zircon gadolinium vanadate (biaxially strained by -2% in the (110) plane) was studied in DFT-PBE, where its maximum atom-resolved spin moment equals 6.777 μ_B, its elastic strain energy equals 6.224 meV per atom and its average in-plane stress (tensile positive) equals -3.438 GPa. Ca2FeO3F (space group P4/nmm) was studied in PBE+U, where its maximum atom-resolved spin moment equals 4.170 μ_B. Within PBE+U, sodium aluminum manganese oxide (NaAlMnO4) (space group P6222, hexagonal) is found to have a maximum atom-resolved spin moment of 3.020 μ_B. Within PBE+U, FeTlOF3 (space group P21, monoclinic) is found to have a maximum atom-resolved spin moment of 4.300 μ_B. Within PBE+U, manganese niobium vanadium oxide (Mn2NbVO7) (space group Ima2, orthorhombic) is found to have a maximum atom-resolved spin moment of 4.640 μ_B. Within DFT-PBE, intermetallic Zr9MoCr3Ni (space group P63/mmc, hexagonal) is found to have a maximum atom-resolved spin moment of 0.000 μ_B. Ca2CrSbO5 (space group Ima2, orthorhombic) was studied in DFT-r2SCAN, where its maximum atom-resolved spin moment equals 2.750 μ_B. strontium manganese bismuth oxide (Sr2MnBiO6) (space group Fm-3m, cubic) was studied in PBE+U, where its maximum atom-resolved spin moment equals 3.560 μ_B. europium palladium silver arsenide (EuPdAgAs2) (space group P4/nmm, tetragonal) was studied in DFT-PBE, where its maximum atom-resolved spin moment equals 6.531 μ_B. Within DFT-r2SCAN, strontium titanium manganese oxide (Sr4Ti2MnO10) (space group I4/mmm, tetragonal) is found to have a maximum atom-resolved spin moment of 2.820 μ_B. Within PBE+U, europium chromium carbide (Eu3CrC3) (space group P63/m, hexagonal) is found to have a maximum atom-resolved spin moment of 6.640 μ_B. Gd3Mn2Ge3 (space group Cmcm) was studied in PBE+U, where its maximum atom-resolved spin moment equals 7.040 μ_B. As measured, unstrained NaCrSe2 (R-3m) has an ordered moment of 2.3 μB (for Cr, neutron diffraction). Within DFT (LDA), sodium chromium selenide (NaCrSe2) (space group R-3m, rhombohedral) (+3% (0001) biaxial strain, out-of-plane dimension fixed) is found to have a maximum atom-resolved spin moment of 2.930 μ_B, an elastic strain energy of 15.55 meV per atom and an average in-plane stress (tensile positive) of 4.100 GPa. manganese nickel aluminum oxide (MnNiAlO4) (space group Imma, orthorhombic) was studied in PBE+U, where its maximum atom-resolved spin moment equals 4.280 μ_B. Mn3ZnF8 (space group P-42m) was studied in DFT-PBE, where its maximum atom-resolved spin moment equals 4.938 μ_B. rubidium magnesium iron fluoride (Rb3MgFe2F9) (space group P63/mmc, hexagonal) was studied in DFT-r2SCAN, where its maximum atom-resolved spin moment equals 3.690 μ_B.